Simulation summary

formula; space group; case; method; result; lab value
Fe9(OH)27·5H2O; P1; -; r2SCAN+U+rVV10; "noncollinear stabilization energy relative to the most stable collinear configuration 7.3 meV per magnetic atom; noncollinear stabilization energy with the crystal structure held fixed 6.9 meV per magnetic atom; E(lowest coplanar or collinear) − E(noncoplanar) 0.0 meV per magnetic atom; energy lowering from the trial's own spin structure to the most stable one found, whether collinear or non-collinear 7.3 meV per magnetic atom; angle between the closest noncollinear magnetic moments 135 °; m_net per magnetic atom (spins free to rotate) 0.13 Bohr magnetons"; -
GaC3N5; P2/m; -; r2SCAN+rVV10; "density ρ 2.39 g/cm3; ΔE vs. competing phases 128 meV atom⁻¹; cohesive energy (E_coh) 5.62 eV per atom; electronic DOS g(E_F) 0.10 per eV per atom"; -
PdSO4; C2/c; -; r²SCAN; enthalpy of formation -1.1 eV per atom; -
AlPSe4; I-4; -; r²SCAN; total magnetic moment per atom 0.0 μB per atom; -
magnesium scandium sulfide; Cm; -; r²SCAN; incompressibility 82 GPa; -
hexagonal yttrium hydroxide; P6_3/m; -; r2SCAN+rVV10; "density ρ 3.91 g/cm3; ΔE vs. competing phases -28 meV atom⁻¹; cohesive energy (E_coh) 4.99 eV per atom"; density = 3.81 g/cm³ (hexagonal)
Cd3Be2O5; I4/mmm; -; r²SCAN; total magnetic moment per atom 0.0 μB per atom; -
Sr2Zn2SiN4; P-1; -; r²SCAN; enthalpy of formation -0.7 eV per atom; -
Au2Al3Si5; P21/m; -; r²SCAN; "density ρ 5.29 g/cm3; ΔE vs. competing phases 61 meV atom⁻¹; cohesive energy (E_coh) 4.26 eV per atom; electronic DOS g(E_F) 0.28 per eV per atom"; -
Ag2InAlTe4; I-4; light: sun, lifetime: 1, gap: HSE06, bands: semilocal; AMSET (on r2SCAN's bands); "electron drift mobility in the PV cell 785.9 cm²/(V s); μ_h in the photovoltaic cell 76.0 cm²/(V s)"; -
Sr5ZnP4; P1; non-spin-polarized; r²SCAN; calculated min. direct gap 0.91 eV; -
CaVC; P-1; -; r²SCAN; enthalpy of formation -0.3 eV per atom; -